{"formula": "Te", "sg": "Pm-3m", "case": "(001) surface, 6.5 Å film", "xc": "r²SCAN", "electron work function [eV]": 4.9, "experimental value": "Te (hexagonal, P3121): work function = 4.95 eV"}